Calculated properties

| Compound | Case | Functional | Remark | Slab excess energy over the equally strained bulk, divided by the combined area of both faces [J m⁻²] | Excess energy over the strain-free bulk monoclinic polymorph (P21/c) [meV per cation] | Electron potential energy in vacuum outside the positive polar surface minus that outside the negative one [eV] |
|---|---|---|---|---|---|---|
| unsupported (001) nanosheet comprising 6 cationic layers of orthorhombic Pca21-ZrO2 | polar axis ∥ c, biaxial strain ε = -1.5%, uncapped, P+ and P− faces as in the as-cut film | PBEsol on r2SCAN+rVV10 geometries | not checked against measurements; the film left that phase as it relaxed, and what it became depends on the search | 1.481 | 465.7 | 0.00 |